## GaTaO4 (F-43m)
DFT (PBEsol) results
density: 3.479 g/cm³
mean distance to the nearest neighbour: 1.821 Å
lattice constant a: 8.438 Å
mean distance from the Ta site to its 4 nearest neighbours: 1.836 Å

## NiPtAuTa (I4̄m2, no. 119)
r2SCAN meta-GGA results
density: 17.57 g/cm³
mean distance to the nearest neighbour: 2.718 Å
lattice constant a: 3.844 Å
lattice constant c: 8.080 Å
mean distance from the Au site to its 12 nearest neighbours: 2.765 Å

## Ru₂BaGeAs (I4mm, no. 107)
r2SCAN meta-GGA results
density: 7.640 g/cm³
mean distance to the nearest neighbour: 2.631 Å
lattice constant a: 4.279 Å
lattice constant c: 11.56 Å
mean distance from the Ba site to its 22 nearest neighbours: 3.724 Å

## Co₂IrNi (F222, no. 22)
r2SCAN meta-GGA results
density: 12.94 g/cm³
mean distance to the nearest neighbour: 2.550 Å
mean distance from Ir to its 12 nearest neighbours: 2.558 Å
mean distance from Ni to its 12 nearest neighbours: 2.558 Å

## Sn₂MgS₂Se (I4/mmm, no. 139)
HSE06 hybrid DFT results
density: 4.690 g/cm³
mean distance to the nearest neighbour: 2.659 Å
lattice constant a: 4.029 Å
lattice constant c: 17.66 Å
mean distance from the Sn site to its 6 nearest neighbours: 2.960 Å

## BiAgFr₂Br₆ (Fm3̄m, no. 225)
r2SCAN meta-GGA results
density: 5.596 g/cm³
mean distance to the nearest neighbour: 3.071 Å
lattice constant a: 11.38 Å
mean distance from Br to its 2 nearest neighbours: 2.846 Å

## Ba₄N₃F (Pm3̄m, no. 221)
r2SCAN meta-GGA results
density: 5.655 g/cm³
mean distance to the nearest neighbour: 2.819 Å
lattice constant a: 5.638 Å
mean distance from the N site to its 6 nearest neighbours: 2.819 Å

## AgMgBr₃ (R3̄, no. 148)
r2SCAN meta-GGA results
density: 4.550 g/cm³
mean distance to the nearest neighbour: 2.634 Å
lattice constant a: 6.990 Å
lattice constant c: 19.25 Å
mean distance from the Br site to its 3 nearest neighbours: 2.669 Å

## BSH (P2₁/m, no. 11)
HSE06+D3 results
density: 1.756 g/cm³
mean distance to the nearest neighbour: 1.435 Å
lattice constant a: 4.977 Å
lattice constant b: 3.041 Å
lattice constant c: 5.856 Å
β of the conventional cell: 110.5 °

## AgCu₃SnMg (R3m, no. 160)
r2SCAN meta-GGA results
density: 7.861 g/cm³
mean distance to the nearest neighbour: 2.655 Å
lattice constant a: 5.011 Å
lattice constant c: 12.87 Å
mean distance from the Sn site to its 16 nearest neighbours: 3.021 Å

## CdIn2SiO6 (R-3)
HSE06 hybrid DFT results
density: 6.833 g/cm³
mean distance to the nearest neighbour: 1.910 Å
lattice constant a: 5.429 Å
lattice constant c: 13.31 Å
mean distance from the In site to its 3 nearest neighbours: 2.088 Å

## Zn₅HgSe₆ (C222, no. 21)
r2SCAN meta-GGA results
density: 5.835 g/cm³
mean distance to the nearest neighbour: 2.473 Å
lattice constant a: 5.749 Å
lattice constant b: 17.24 Å
lattice constant c: 5.749 Å
mean distance from the Se site to its 4 nearest neighbours: 2.491 Å

## Zr6PdIn (Pm-3)
r2SCAN meta-GGA results
density: 7.458 g/cm³
mean distance to the nearest neighbour: 2.811 Å
lattice constant a: 5.552 Å
mean distance from the Pd site to its 12 nearest neighbours: 3.090 Å

## Co₂GeS₄ (I4̄2m, no. 121)
DFT (PBEsol) results
density: 4.224 g/cm³
mean distance to the nearest neighbour: 2.159 Å
lattice constant a: 4.986 Å
lattice constant c: 10.08 Å
mean distance from the Co site to its 4 nearest neighbours: 2.139 Å

## SnWS₂Se₂ (P3̄m1, no. 164)
r2SCAN+rVV10 results
density: 6.627 g/cm³
mean distance to the nearest neighbour: 2.553 Å
lattice constant a: 3.528 Å
lattice constant c: 12.20 Å
mean distance from the W site to its 6 nearest neighbours: 2.568 Å

## Mg3Zn3S2Te3Se (Cm)
r2SCAN meta-GGA results
density: 4.169 g/cm³
mean distance to the nearest neighbour: 2.501 Å
lattice constant a: 18.24 Å
lattice constant b: 4.208 Å
lattice constant c: 8.484 Å
β of the conventional cell: 103.5 °

## RhLaMgSi₂ (I4̄m2, no. 119)
r2SCAN meta-GGA results
density: 5.677 g/cm³
mean distance to the nearest neighbour: 2.637 Å
lattice constant a: 4.168 Å
lattice constant c: 10.85 Å
mean distance from the Rh site to its 4 nearest neighbours: 2.566 Å

## Zr3P2O3 (Cmcm)
r2SCAN meta-GGA results
density: 4.486 g/cm³
mean distance to the nearest neighbour: 2.195 Å
lattice constant a: 5.109 Å
lattice constant b: 10.49 Å
lattice constant c: 10.59 Å
mean distance from the P site to its 4 nearest neighbours: 2.589 Å

## NaCaCdAs (F-43m)
HSE06 hybrid DFT results
density: 4.228 g/cm³
mean distance to the nearest neighbour: 3.173 Å
lattice constant a: 7.327 Å
mean distance from the As site to its 8 nearest neighbours: 3.173 Å

## AlZn₂LaGe (Imm2, no. 44)
r2SCAN meta-GGA results
density: 6.265 g/cm³
mean distance to the nearest neighbour: 2.642 Å
lattice constant a: 4.259 Å
lattice constant b: 4.276 Å
lattice constant c: 10.75 Å
mean distance from the Al site to its 4 nearest neighbours: 2.580 Å

## SnGaAg₂Sr (I4mm, no. 107)
r2SCAN meta-GGA results
density: 6.897 g/cm³
mean distance to the nearest neighbour: 2.825 Å
lattice constant a: 4.661 Å
lattice constant c: 10.90 Å
mean distance from the Sn site to its 5 nearest neighbours: 2.764 Å

## TaRhPb (F-43m)
r2SCAN meta-GGA results
density: 13.39 g/cm³
mean distance to the nearest neighbour: 2.704 Å
lattice constant a: 6.246 Å
mean distance from the Pb site to its 4 nearest neighbours: 2.704 Å

## In₂AlB₂As₅ (Cm, no. 8)
r2SCAN meta-GGA results
density: 5.250 g/cm³
mean distance to the nearest neighbour: 2.254 Å
lattice constant a: 19.91 Å
lattice constant b: 3.813 Å
lattice constant c: 5.676 Å
β of the conventional cell: 106.5 °

## In2CdF4 (I4/mmm)
rVV10 results
density: 5.710 g/cm³
mean distance to the nearest neighbour: 2.397 Å
lattice constant a: 3.925 Å
lattice constant c: 15.78 Å
mean distance from the Cd site to its 8 nearest neighbours: 2.385 Å